First-principles data

Formula & Space group & System & Theory & Remark & Result \\
\hline
interstitial oxygen near the interface between amorphous ZrO2 and the underlying amorphous Al2O3 & - & a-Al2O3 side, 4.9 Å from interface 1, nearest neighbors 2 Al and 1 O (q = +2), 4 Al (q = -2) & r²SCAN & one site in one model; includes a wider rearrangement of the stack; not converged with the cell's size; the same calculation in HSE06 missed its lab check & effective electron correlation energy, U_eff, of the defect in charge state 0 1.11 eV; effective electron correlation energy, U_eff, of the defect in charge state -1 -0.14 eV \\
a-Si3N4 with 4.3 NH2 sites/nm² and 4.3 NH sites/nm² & - & gain peak (mostly the antisymmetric N-H stretch of hydrogen-bonded NH2 bonded to Si) in the infrared difference spectrum (after less before, reacting groups only, field normal to the surface, 20 cm-1 line width) of the step N-H* + HfCl4 → N-HfCl3* + HCl, in-plane cell area of 1.2 nm² & r2SCAN+rVV10 & such values missed their lab check in r2SCAN+rVV10; one small patch, and a learned potential made the glass; the product may have lower forms & harmonic vibrational frequency 3622 cm⁻¹ \\
a free-standing (-111) film of 6 cation layers cut from monoclinic (P21/c) Hf0.5Zr0.5O2 & - & Hf and Zr in alternate planes, bare, doped with 1 Mg for Hf and 1 O vacancy per 44 Å² cell, dopants in the outermost cation layer & one-shot HSE06 on r2SCAN+rVV10 orbitals and geometries & not checked against measurements & Mg incorporation energy from rock salt MgO with monoclinic HfO2 formed 0.261 eV per Mg \\
the reaction SiH2Cl2* → SiH2Cl* + Cl* on Si-terminated tetragonal WSi2(112) precovered with 6.4 Br per nm² & - & 1.24 nm² cell & harmonic transition-state theory on optB88-vdW//rev-vdW-DF2 & the same calculation in rev-vdW-DF2 missed its lab check on clean surfaces' barriers; the surface itself rearranges; the layer rearranges into a higher form than its reference, and a lower one may exist; the layer has a lower arrangement that the search missed & log10 of the site-normalized backward rate constant in s⁻¹ at unit coverages, 300 °C -5.5 \\
the reaction Al(C2H5)I2* → Al(C2H5)I* + I* on Al/Cu-terminated θ-CuAl2(101) & - & - & rev-vdW-DF2 & this method missed its lab check & energy barrier for the surface reaction from the adsorbed initial state 0.00 eV; transition-state energy referenced to the vapor-phase reactant -1.84 eV \\
hydroxylated α-cristobalite SiO2(101) (single silanols, 4.9 OH/nm²) & - & band of the antisymmetric Mo-Cl stretch of Cl bonded to Mo (one mode per cell) at the reacting site after the step O-MoCl4* + H2S → O-MoCl3(SH)* + HCl (earlier: MoCl5 binds at O-H and loses Cl as HCl), in-plane cell area of 1.6 nm² & r2SCAN+rVV10 & such values missed their lab check in r2SCAN+rVV10; the product may have lower forms; less sure, as it couples to atoms that were held & harmonic vibrational frequency 372 cm⁻¹; harmonic wavenumber after deuteration (H → D) 369 cm⁻¹ \\
hexagonal NbSi2 (niobium disilicide) & No. 180 & vacancy-assisted calcium migration, substitutional on the Si site, paired with V_Si & optB86b-vdW on r2SCAN geometries & not checked against measurements; activation energies built on it missed their lab check & Em along [001] 1.80 eV; upper bound on the migration barrier for three-dimensional diffusion 2.11 eV; E_saddle,max (solute hops) − E_min (solute–vacancy pair) 1.68 eV \\
alpha-alumina & - & zinc–vacancy defect pair (Zn(Al)–V(O)), lowest-energy configuration for each charge state & HSE06 & not checked against measurements & relaxation volume (charge state -1, electron reservoir at the VBM) 3.0 Å³; relaxation volume ΔV_rel of the -1 charge state, Fermi energy at the conduction band edge -5.2 Å³; formation energy shift per percent of tensile biaxial (001) strain, q = -1, at EF = EV -142 meV/%; rate of change of the formation energy with uniaxial-stress tensile strain along [100], q = -1, Fermi energy at the valence band edge, lowest value over orientations -81 meV/%; max ∂E_form/∂ε for [100] uniaxial stress, tension positive, maximum taken over orientations, charge state q = -1, εF = VBM -14 meV/% \\
InP & F-43m & Ti on In's site at the P core of the 90° Shockley partial, Burgers vector 1/6⟨112⟩, line along ⟨110⟩, glide plane (111), core structure: glide set, with the double-period reconstruction, one defect per 16.7 Å of line & r²SCAN & - & d_min(Ti–X) in bulk, X = any neighboring atom, charge state 0 2.46 Å; net charge on the titanium atom from Löwdin population analysis, for the bulk defect with total charge 0 0.94 e; Hirshfeld-projected atomic moment of titanium in the bulk for defect charge 0 0.85 μB; relaxation volume Ω_rel in the bulk for charge state 0 -6.0 Å³ \\
Ti_Al point defect in a-Al2O3 sandwiched by Ru(0001) contacts & - & 2.3 angstrom from the electrode's outer atomic plane at interface no. 1, bonding partners 3 O and 2 Ru, 10.5×10¹³ per square centimetre & PBEsol & one site in one model; not checked against measurements & formation energy at the electrode's Fermi level (against hcp Ti and fcc Al) 0.11 eV \\
amorphous indium gallium zinc oxide with an atomic ratio of In:Ga:Zn = 2:1:1 & - & O atom (bonded to 3 In; 3.33 Å from the defect) at two interstitial H from a split H2 (charge 0; as one H on metal and a hydroxyl; the metals nearest to either H are In at 1.7 Å, Zn at 2.5 Å, Ga at 2.6 Å, In at 2.6 Å and Ga at 3.0 Å) & LAK on r2SCAN geometries & such values missed their lab check; a learned potential made the glass; the structure isn't a minimum in HSE06 & ¹⁷O quadrupole coupling constant (C_Q) 4.70 MHz \\
Hf0.5Zr0.5O2 (polar orthorhombic, No. 29) doped with Y and Ta on 6.25% and 6.25% of the cation sites respectively & - & (001) layer under equibiaxial strain of -2%, one Hf14Zr14Y2Ta2O64 special quasi-random cell, domain-wall-free polarization reversal through the tetragonal phase & r2SCAN+rVV10 & - & volume per cation site (TS) 32.80 Å³; calculated electronic band gap (at the transition state) 4.28 eV \\
zincblende boron nitride & - & boron-on-nitrogen antisite, charge +4, atom: N with 5 B at 1.53 to 1.80 Å, 1.6 Å from the defect & PBEsol ΔSCF on r2SCAN geometries & such values missed their lab check & N 1s core-level binding energy shift from the defect-free crystal 3.60 eV \\
gas-phase ion-pair formation e⁻ + YH(NMe2)2 → YH(NMe2)⁻ + NMe2⁺ (rearranged) + e⁻ & - & - & ωB97M-V//ωB97X-D3(BJ) & not checked against measurements & minimum energy thermochemically required for the reaction at 0 K 8.73 eV \\
clean (11-20) surface of the 4H polytype of SiC & - & surface Si atom (bonded to 3 C, and to Cl of the adsorbate; 0.2 Å below the adsorbate-free surface's top heavy atom; one of 2 alike) beside reacted SiCl4 (split into Cl3Si (on C and Si) and Cl (on Si)), areal coverage of 0.93 per square nanometer & r2SCAN on r2SCAN+rVV10 geometries & other products may be lower & Bader charge on Si in the ground state 2.74 e; QTAIM charge of Si in the presence of the core hole, including the hole's charge 1.95 e; range of initial-state Si 2p3/2 core-level shifts among like atoms (max − min) 0.22 eV \\
amorphous TiSi2O6 with one added Mo atom & - & q = 0, average of the lowest-energy sites of the cells & r²SCAN & a learned potential made the glass; charge or spin leaves the guest in some cells; an electronic state is unsure & Bader partial charge of molybdenum 1.53 e; total spin moment of the cell 0.0 μB \\